DFT results

MoAs (molybdenum monoarsenide) (#109)
functional: PBEsol
elastic modulus C13: 152.1 GPa
elastic modulus C33: 260.0 GPa
elastic modulus C44: 83.41 GPa